First-principles data

When the (010) surface plane of barium selenite (BaSeO<sub>3</sub>) (No. 11) (8.5 Å slab) is calculated with PBE, the valence band maximum below the vacuum level is 5.96 eV. When HfTiSi<sub>2</sub>O<sub>8</sub> (No. 1) is calculated with PET-OMat-S (machine-learned potential) (remark: doubtful), the mixing enthalpy with respect to C2 TiSiO<sub>4</sub> and C2 HfSiO<sub>4</sub> is -2.542 meV per atom. We ran MACE-MPA-0+D3(BJ) (machine-learned potential) on AlB<sub>2</sub>N<sub>3</sub> (No. 36) and found that its ΔH<sub>f</sub> is -1.23 eV per atom. We ran PET-OMat-S+D3(BJ) (machine-learned potential) on a nanosheet of diantimony triselenide (Sb<sub>2</sub>Se<sub>3</sub>) (No. 62) (layer count 1) and found that its cleavage energy E<sub>cl</sub> is 0.53 J m-2.